Simulation summary

formula & space group & case & theory & remark & result \\
\hline
trigonal Mo₂S₃Te & P3m1, No. 156 & Bi atom occupying a Te lattice site, 1 in 4 & PBE+D3(BJ) & - & substitution energy 1.17 eV \\
monoclinic bismuth niobate & P2/c, No. 13 & (010) slab, 17.2 Å film & HSE06@PBE & - & ionization potential 7.69 eV \\
PdNiGe & Pmn21 & (100) surface, 3.9 Å film & DFT (PBEsol) & - & work function 4.82 eV \\
Sn3GeTe4 & R3m & - & DFT (PBEsol) & - & density 6.430 g/cm³; mean distance to the nearest neighbour 2.958 Å; lattice constant a 8.783 Å; lattice constant c 10.89 Å; mean distance from Ge to its 6 nearest neighbours 3.130 Å; mean distance from Sn to its 6 nearest neighbours 3.121 Å \\
monoclinic Ge₃O₈Si & C2, No. 5 & Bi atom occupying a Ge lattice site (site 2 of 2), 8.33% Bi & DFT (r2SCAN) & - & net spin moment of the cell 1 μB; largest spin moment on one atom 0.244 μB \\
trigonal hafnium tantalum selenide (HfTaSe₄) & P3̄m1, No. 164 & neutral Hf vacancy, 24-atom cell, from the pure elements & PET-OMat-S (machine-learned potential) & doubtful: it includes the strain energy of another functional's geometry & defect formation energy 6.10 eV \\
hexagonal MnFe₃ intermetallic & P6̄m2, No. 187 & (112̄0) slab, 4.9 Å film & DFT (PBEsol) & doubtful & work function 4.59 eV \\
hexagonal C₂SiW & P6₃mc, No. 186 & - & DFT (PBEsol) & - & density of states within about 0.2 eV of the Fermi level 0.461 states/eV per atom; shear modulus (Hill average) 96.49 GPa; Young's modulus (Hill average) 254.3 GPa; elastic constant C11 401.4 GPa; elastic constant C12 142.7 GPa; elastic constant C13 131.9 GPa \\
NiAs-type nickel bismuthide & - & - & DFT (PBE) & - & density of states within about 0.4 eV of the Fermi level 0.700 states/eV per atom \\
monoclinic palladium mercury cobalt oxide (Pd₂HgCoO₄) & C2/m, No. 12 & - & PET-OMAD-S (machine-learned potential) & - & lowest optical phonon at the zone centre (negative if imaginary) 28.41 cm⁻¹ \\
tetragonal copper zinc silicon selenide & I4̄, No. 82 & Au atom occupying a Zn lattice site, 1 in 4 & DFT (r2SCAN) & - & substitution energy 1.94 eV \\
ferrite (iron) & - & (001) slab, 7.1 Å film & DFT (PBE) & - & mean distance to the nearest neighbour 2.444 Å; distance between the film's outermost nuclei 5.693 Å; shortest distance between two atoms 2.435 Å \\